First-principles data

PET-OMat-S (machine-learned potential) gives a (100) slab of La4Ag3Sn (space group I4/mmm) (10.8 Å thick layer) a surface energy γ of 0.6 J/m2.
DFT-r2SCAN gives As substituting for S in BaIn2S2Se2 (space group Cccm) (1 in 8) a net μ_spin per cell of 1 Bohr magnetons and a maximum site-projected spin moment of 0.479 Bohr magnetons.
DFT-r2SCAN predicts that Li substituting for Hg in zinc-blende HgSe (space group F-43m) (1 in 16) has a unit cell dimension a of 6.153 Å, an average distance from the dopant site to its 4 nearest neighbors of 2.534 Å and a relative variation of the volume per atom of -1.866 %.
r2SCAN+SOC predicts that a neutral vacant N site (site 4 of 4) in Ta6NbN7 (space group Amm2) (28-atom supercell, elemental reference states) has a defect formation enthalpy ΔH_f of 5.1 eV.